DFT results

Task: estimate the r²SCAN result for a lead-for-yttrium substitution in orthorhombic yttrium orthoaluminate (1 out of 8).
Answer: a-axis lattice constant 5.329 angstrom, lattice constant b 7.407 angstrom, c lattice constant 5.199 angstrom, avg. dopant–NN distance (8 neighbors) 2.484 angstrom and volume change per atom 0.818 %

Task: estimate the vdW-DF3-opt2 result for MoPt3Pd3 in P63/m.
Answer: DOS near E_F (about ±0.4 eV) 0.919 states/eV per atom

Q: What does PBEsol+DMFT give for Mg4CuO5 in I4/m?
A: The largest persistent d-electron local moment in the paramagnet is 0.932 μ_B and the maximum equal-time d-shell moment is 0.966 μ_B.

Task: estimate the SevenNet-0+D3(BJ) (machine-learned potential) result for an arsenic-for-nitrogen substitution (next to 5 In and 1 Sc) in ScInN2 in Pmma (1 out of 16).
Answer: substitutional energy 3.84 eV

Task: estimate the MACE-MPA-0 (machine-learned potential) result for the (11-20) surface of Si4CGe3 in P3m1 (5.5 Å film).
Answer: γ_surf 0.65 J/m2

Task: estimate the r²SCAN+D3(BJ) result for a neutral platinum antisite on the scandium site in Sc2Pt3CuSi4 in P-4m2 (40-site supercell).
Answer: DOS near E_F (about ±0.4 eV) 0.373 states/eV per atom

Task: estimate the TM result for a neutral oxygen interstitial defect in KTaN2 in I-42d (32-atom supercell, referenced to the pure elements) (remark: doubtful: it includes the strain energy of another functional's geometry).
Answer: ΔE_f -0.93 eV

Q: What does PBEsol give for Ba4Zn3F14 in P-62m?
A: The formation energy is -3.23 eV/atom.

Task: estimate the GW (G0W0@PBEsol) result for the (001) surface of CsLiI2 in P4/nmm (10.5 Å film).
Answer: calculated smallest direct gap 6.133 eV

Task: estimate the r²SCAN+D3(BJ) result for a scandium-for-indium substitution in β-indium monoselenide in P63/mmc (1 out of 16).
Answer: a-axis lattice constant 4.032 angstrom, c lattice constant 16.92 angstrom, avg. dopant–NN distance (4 neighbors) 2.661 angstrom and volume change per atom -0.105 %

Q: What does PBEsol give for MgHgGePbP4 in I-4?
A: The elastic Debye temperature θ_D is 260.8 K.

Task: estimate the r²SCAN result for La2LuScO6 in P3m1.
Answer: V/N 14.2 Å^3/atom

Q: What does PBEsol give for LuScMn2Ru2Si4 in C222?
A: The DOS near E_F (about ±0.4 eV) is 0.524 states/eV per atom, the near-E_F spin polarization is -16.32 %, the modulus of rigidity (Hill average) is 75.66 GPa, the polycrystalline Young's modulus (Hill) is 196.4 GPa, the highest Γ-point phonon frequency of the simulation cell is 476.6 1/cm and the maximum atom-resolved spin moment is 2.438 μ_B.

Q: What does PBEsol give for a neutral vacant oxygen site (next to 1 Cr and 2 Pd) in a sheet of CrPd2O6 (27-site supercell)?
A: The total magnetic moment per cell is 6 μ_B and the maximum atom-resolved spin moment is 1.801 μ_B.

Q: What does HSE06 give for a neutral manganese antisite on the lanthanum site in La2MnRh4Ge3 in P-4m2 (30-site supercell) (remark: not the ground state)?
A: The DOS near E_F (about ±0.4 eV) is 0.408 states/eV per atom, the near-E_F spin polarization is -1.38 %, the total magnetic moment per cell is 17.52 μ_B and the maximum atom-resolved spin moment is 4.712 μ_B.

Q: What does PBEsol give for SrCaMg8Ge6 in I4/mmm?
A: The bulk modulus is 52 GPa.